DFT results

1. BaP8 (P-1), (001) surface, ending in P over P and BaP, from the bulk band edges: DFT-HSE06 electron affinity 3.5 eV
2. orthorhombic Na2Mg2FeH8 (No. 55), (110) facet, H-terminated, with 2 Na beneath, from the bulk band edges: DFT-r2SCAN electron affinity 1.0 eV
3. rhombohedral InIrSe3 (No. 148), (0001) facet, In-terminated, with 3 Se beneath, from the bulk band edges: DFT-HSE06 electron affinity 4.1 eV
4. Ga4SnSb2Se (I-42m), (101) surface, ending in half a plane of Se over Ga, from the bulk band edges: DFT-HSE06 electron affinity 4.3 eV
5. Sb2S3 (P21/m), (011) surface, ending in S over S and S, from the bulk band edges: DFT-HSE06 electron affinity 4.5 eV
6. tetragonal CuCr2O4 (No. 141), (001) facet, terminated by a half-occupied layer of Cu, with Cr2O4 beneath, from the bulk band edges: DFT-HSE06 electron affinity 3.6 eV
7. AgNi(CO3)2 (C2/c), (22-1) surface, ending in O over O and 2 O, from the bulk band edges: r²SCAN+U electron affinity 6.1 eV
8. orthorhombic BaNb2O6 (No. 51), (010) facet, terminated by a half-occupied layer of BaO2, with Nb2O4 beneath, from the bulk band edges: DFT-HSE06 electron affinity 3.1 eV
9. orthorhombic ordered InAs0.75P0.25 (No. 25), (010) facet, InP-terminated, with InAs beneath, from the bulk band edges: DFT-HSE06 electron affinity 4.7 eV
10. tetragonal LuTaO4 (No. 88), (001) facet, terminated by 2 O, with LuTa beneath, from the bulk band edges: DFT-r2SCAN electron affinity 3.1 eV
11. monoclinic Zn3Te2Se (No. 9), (010) facet, Zn-terminated, with 2 Te beneath, from the bulk band edges: DFT-HSE06 electron affinity 3.5 eV
12. Y4MgV3O12 (P-1), (001) surface, ending in 0.5 O (out of 2 O) over Y2O2, 2 O and 2 V, from the bulk band edges: r²SCAN+U electron affinity 3.4 eV
13. monoclinic ordered Hg0.5Cd0.5Te (No. 8), (30-1) facet, terminated by a half-occupied layer of HgCdTe2, with HgCdTe2 beneath, from the bulk band edges: r²SCAN+rVV10 electron affinity 5.0 eV
14. monoclinic Ba2GdMoO6 (No. 12), (010) facet, GdMoO4-terminated, with O beneath, from the bulk band edges: r²SCAN+U electron affinity 3.1 eV
15. Sr3BCNCl2 (Pnma), (101) surface, ending in half a plane of Sr over C, half a plane of Sr and Cl, from the bulk band edges: DFT-HSE06 electron affinity 0.7 eV
16. NbS3-I, (001) facet, terminated by 2 S, with 2 S and Nb beneath, from the bulk band edges: r²SCAN+rVV10 electron affinity 4.5 eV